With r2SCAN+rVV10, we obtain for the etch step (*N)2SiF2 + HF(g) → (*N)SiF3 + *NH (HF breaking the Si-N back bond; once the site has reacted with 1 HF; the site also has a dative bond to *NH) on amorphous Si3N4 with 4.3 NH2 and 4.3 NH per nm² (at the Si that starts bonded to F at 1.64, F at 1.68, N at 1.86, N at 1.96 and N at 1.97 Å, whose 1.86 Å bond breaks, 1.16 nm² cell) (remark: one patch of a glass that a learned potential made; one site of one small amorphous model; the surface is metastable, as it has a lower form) a slab HOMO energy vs. vacuum before the reaction step of -5.22 eV and a lowest unoccupied level of the slab relative to the vacuum level before reaction of -1.50 eV.

Calculations on Si(100) 2×1 with both atoms of every dimer bearing one Cl (1.18 nm² cell) with r2SCAN+rVV10 yield an energy of the slab's highest occupied electronic state, with the vacuum level at zero of -6.19 eV and a LUMO level of the slab relative to vacuum of -4.91 eV.

Calculations on the reaction N-H* + AlMe3 → N-AlMe2* + CH4 (first ligand exchange) on (101) face of α-cristobalite (SiO2) bearing 4.9 NH2 per square nanometre (1.63 nm² cell) with r2SCAN+rVV10 (remark: the surface is metastable, as it has a lower form) yield a slab HOMO energy vs. vacuum before reaction of -5.93 eV, a slab LUMO energy relative to vacuum before the reaction step of -0.50 eV and a surface-normal dipole of the simulation cell at the TS minus that of the surface before reaction (positive outwards) of -0.34 e Å.

With r2SCAN+rVV10, we obtain for Ge(100)-p(2×2) + 4.7 HF/nm², adsorbed on the bare buckled-dimer surface (1.28 nm² cell) (remark: a rebuilt layer, which a real surface needn't reach; this method missed its lab check on level shifts) an energy of the slab's highest occupied electronic state, with the vacuum level at zero of -5.55 eV and a LUMO level of the slab relative to vacuum of -4.05 eV.